Computed values

compound  space group  system  functional  remark  result
subsurface interstitial S under the Si-terminated C49-TiSi2(021) surface  -  axes a < c < b, 1.2 S atoms/nm², most stable site up to 2.37 Å deep  r2SCAN+rVV10 on rescaled rev-vdW-DF2 geometries  the same calculation in rev-vdW-DF2 missed its lab check on pure metals; the real surface would probably be partly covered by its own adatoms; a host atom moved far off its site; metastable, as a structure with a displaced host atom lies over 1 eV lower  ΔE_abs of S vs. gas-phase H2S − H2 (negative = exothermic) 2.92 eV; E_rel with respect to S_ads 4.85 eV
first transition state in the aqueous cleavage of the Si-Si bond of SiH2-SiH2 in the ring SiH2(SiH2)4 (a cluster model of amorphous silicon) by OH⁻  -  3 further explicit waters, etchant at 1 mol/L, associative path; at this point: Si-O forms  B3LYP-D4/C-PCM  -  Si-Si bond distance (bond to the leaving group) 2.349 Å; imaginary frequency magnitude 86 cm-1; d(Si–O) of the forming bond 2.165 Å; entering group–reaction centre–leaving group angle 82 °
monoclinic hafnia  P2_1/c  N_i–Ta_Hf complex, q = -3, S = 1/2, approximately C1 symmetry  DD-PBE0 on HSE06 geometries  -  total spin population on the Hf atoms 0.10 electrons; total spin population on the N atoms 0.03 electrons; total spin population on the O atoms 0.21 electrons; total spin population on the Ta atoms 0.65 electrons
amorphous In-Ga oxide (In:Ga = 1:2)  -  In atom (with a share of the trapped electrons; neighbours O at 2.08, 2.23, 2.41 and 2.51 Å; nearest metal Ga at 2.69 Å; 1.58 Å from the defect) at an O vacancy holding one H (charge -1; as H on metal; the missing O was bonded to 1 In and 2 Ga; nearest metals Ga at 1.5 Å, In at 1.6 Å, Ga at 2.3 Å, Ga at 3.3 Å and In at 3.4 Å)  LAK ΔSCF on r2SCAN geometries  not checked against measurements; a learned potential made the glass; metals trap two of the electrons, and in HSE06 such forms are almost never as stable as charge +1; without the cell's charged background, about 0.2 eV higher per unit of positive charge  In 3d XPS binding energy shift vs. the mean over In atoms in the defect-free film -0.31 eV
a-In-Zn-O (cation ratio In:Zn = 2:1)  -  In atom (bonded to 6 O; to 5 O without the defect; 3.68 Å from the defect) at interstitial H (charge -1; as H on metal; nearest metals In at 1.9 Å, In at 1.9 Å, In at 2.5 Å, In at 3.1 Å and In at 3.4 Å)  r2SCAN meta-GGA  not checked against measurements; a learned potential made the glass; the structure isn't a minimum in HSE06; usually not the lowest form at this charge; includes a lasting rearrangement of the glass; without the cell's charged background, about 0.2 eV higher per unit of positive charge; with the core hole its sign may differ  initial-state In 1s core-level binding energy shift relative to the In average in the defect-free film -0.01 eV; initial-state ΔBE(In 1s) vs. the same atom without the defect -0.05 eV
product complex of the gas-phase ligand exchange Sc(Me-amd)Cp2 + AlCl3 → ScCp2Cl + Al(Me-amd)Cl2  -  singlet; Me-amd: N,N'-dimethylacetamidinate  ωB97X-D3(BJ)  -  entropy with respect to the infinitely separated reactants (298 K, 1 bar) -199.0 J/(mol K); additional inter-reactant Sc–Cl bond distance 2.55 Å; Mayer bond order for the additional inter-reactant Sc-Cl bond 0.57; additional inter-reactant C–Al bond distance 2.37 Å; Mayer bond order for the additional inter-reactant C-Al bond 0.13; Hirshfeld partial charge summed over the first reactant's atoms 0.16 e
near-interface V_O in a ZrO2/SiO2/Si(001) heterostructure  -  a-ZrO2, 0.1 Å from interface 3 = 2nd SiO2/ZrO2 interface, 1×Si, 2×Zr bonded  HSE06 hybrid DFT  one site in one model; a metastable level; a lower structure may be missing; this method missed its lab check  offset ΔQ of the potential energy minima in the configuration coordinate diagram, +2/+1 3.6 amu^½ Å
a-In–Ga–Zn–O with cation ratio In:Ga:Zn = 2:3:1  -  O atom (bonded to 2 In and 1 Ga at 1.84 to 2.25 Å), non-defective cell, melt-quench realization 6  r2SCAN meta-GGA  such values missed their lab check; a learned potential made the glass  C_Q (e²qQ/h) of ¹⁷O 4.45 MHz; ηQ 0.89
BCl3 on NH2/H-terminated GaN(10-10), one NH2 per top Ga and one H per top N  -  coverage 1.01 × 10¹⁴ cm⁻², molecular state  ωB97M-V//r2SCAN+rVV10  not checked against measurements  adsorption energy (negative if bound) -2.06 eV
intermediate of the gas-phase ligand exchange Ir(cod)Cp + AlH3 → IrH(cod) + AlH2Cp  -  singlet, with both the old and the new bonds; cod: 1,5-cyclooctadiene  ωB97X-D3(BJ)  -  r(Al–C) for the bond made in the reaction 1.98 Å; aluminum-carbon bond order from Mayer analysis for the bond that the reaction forms 1.16
amorphous In-Zn oxide (In:Zn = 1:1)  -  H atom (neighbours Zn at 1.68 Å (which has 3 O), Zn at 1.73 Å (3 O), In at 2.42 Å (5 O); nearest O at 2.99 and 3.04 Å) at an O vacancy holding one H (charge +1; as H on metal; the missing O was bonded to 1 In and 2 Zn; nearest metals Zn at 1.7 Å, Zn at 1.9 Å, In at 2.2 Å, Zn at 3.3 Å and Zn at 3.5 Å)  r2SCAN meta-GGA  such values missed their lab check, which had only other elements; a learned potential made the glass  ²H quadrupole coupling constant C_Q 0.057 MHz; ηQ 0.55
hydroxylated (0001) surface of α-Al2O3 at a bridging OH coverage of 15.3 nm⁻²  -  band of the Hf-O stretch of O bonded to two Al and Hf (mixed with the Al-O stretch of O bonded to two Al and Hf; one mode per cell) at the reacting site after the step O-H* + HfCl4 → O-HfCl3* + HCl, simulation cell of 1.4 nm²  rev-vdW-DF2  such values missed their lab check in r2SCAN+rVV10; the product may have lower forms  ω_harm 738 cm-1
Fe_6 cluster on the clean MgO(100) surface  -  before reaction with the surface  DFT (PBEsol)  the same calculation in r2SCAN+rVV10 missed its lab check; the flat form isn't level  E_upright/heaped − E_flat -1.89 eV
clean Ir(111)  -  band of the Mo-Cl stretch of Cl bonded to Mo (one mode per cell) at the reacting site after the step MoO2Cl2 → MoO2Cl* + Cl*, simulation cell of 1.0 nm²  r2SCAN+rVV10  the product may have lower forms  average length of the bonds undergoing the stretching vibration 2.256 Å; Cartesian interatomic force constant along the bond 14.6 eV/Å²; weight of the assigned motion in the band 78 %
reaction Ru(hfac)2(CO)2* → Ru(CF3C(O)CC(CF3)O)(hfac)(CO)2* + H* on Ru(0001) precovered with 13.2 Al per nm²  -  1.59 nm² cell, hfac: hexafluoroacetylacetonate  harmonic transition-state theory on optB88-vdW//rev-vdW-DF2  the same calculation in rev-vdW-DF2 missed its lab check on clean surfaces' barriers; the barrier may be too high, as the path starts above the reactants' lowest state; the surface itself rearranges; the layer rearranges into a higher form than its reference, and a lower one may exist; the search may have missed a lower arrangement of the layer; may be too fast, as any rise to the separated fragments isn't counted  log10 of the reactive sticking coefficient at 300 °C 0.0
CH3N(CH2)CHC(CH2)O adsorbed on Ni/Si-terminated NiSi(010) (axes b < a < c)  -  -  optB88-vdW//rev-vdW-DF2  the same calculation in rev-vdW-DF2 missed its lab check  formation energy with CH4(g), H2O(g), NH3(g) and H2(g) as reference species 3.34 eV
cubic aluminum arsenide  F-43m  strained along the (111) plane normal, no lateral cell relaxation  r2SCAN meta-GGA  -  longitudinal elastic constant CL in the small-strain limit 154 GPa
a-Ga-Zn-O (cation ratio Ga:Zn = 2:1)  -  O atom (bonded to 2 Ga and 1 Zn at 1.83 to 1.98 Å), non-defective cell, melt-quench realization 4  r2SCAN meta-GGA  such values missed their lab check; a learned potential made the glass  C_Q (e²qQ/h) of ¹⁷O 4.91 MHz; ηQ 0.59
amorphous InGaZnO4 with one added Fe atom  -  in the +3 charge state, mean over the most stable site of each cell  r2SCAN meta-GGA  a learned potential made the glass  QB(Fe) 1.79 e; total magnetic moment 5 μB
bare (0001) facet of β-phase Si3N4  -  band of the rock of CH3 bonded to Si (the 2nd highest in wavenumber of 3 such; 3 modes per cell) at the reacting site after the step SiMe3(NMe2) → SiMe3* + NMe2*, simulation cell of 1.5 nm²  r2SCAN+rVV10  not checked against measurements; the product may have lower forms  IR intensity per cell with the field normal to the surface 24 km/mol
Si dangling bond back-bonded to one Ge, one O and one Si near the interface of HfO2/SiO2 on Si0.75Ge0.25(001) pseudomorphically strained to Si  -  0.6 Å into the Si0.75Ge0.25 from interface 1, the upper (001) face of Si0.75Ge0.25 against SiO2, total charge 0, reaction: Si• + H2O → Si-OH + H  r2SCAN + transition-state theory with a kT/h prefactor  one path at one site in one model; the released atom ends up bonded, not free; an end point may not be fully relaxed; the path dips below its start; not checked against measurements  common logarithm of the forward rate coefficient in s⁻¹, with zero-point correction, at 125 °C 11.0; common logarithm of the forward rate coefficient in s⁻¹, with zero-point correction, at 400 °C 12.0
gaseous PH(NEt2)2  -  name: bis(diethylamino)phosphine  binary-encounter-Bethe (BEB) theory on Hartree-Fock orbitals with an ωB97M-V threshold  not checked against measurements  50 eV total electron ionisation (EI) cross-section 27.4 Å²; 70 eV total electron ionisation (EI) cross-section 29.1 Å²; 100 eV total electron ionisation (EI) cross-section 28.4 Å²; 200 eV total electron ionisation (EI) cross-section 22.5 Å²; 500 eV total electron ionisation (EI) cross-section 13.2 Å²; 1000 eV total electron ionisation (EI) cross-section 7.96 Å²
reaction HfCpCl3(g) + 3 SiH2Cl2(g) → HfSi(s) + CpH(g) + 2 SiHCl3(g) + 3 HCl(g)  -  -  r2SCAN+rVV10//rev-vdW-DF2  this method missed its lab check, putting depositions too far uphill  ΔE_rxn (electronic) 3.93 eV; reaction free energy at 200 °C with each gas at 1 bar 2.84 eV; reaction free energy at 300 °C with each gas at 1 bar 2.62 eV; reaction free energy at 400 °C with each gas at 1 bar 2.40 eV
the reaction Rh(acac)(cod)* → Rh(cod)* + acac* on Rh(211) precovered with 4.5 Si per nm²  -  1.78 nm² cell, acac: acetylacetonate, cod: 1,5-cyclooctadiene  RPBE//rev-vdW-DF2  the clean surface was searched harder than the layer; only an estimate, as no saddle converged; it binds differently on the clean surface  transition-state energy relative to that on the clean surface, both referenced to the gas phase 0.08 eV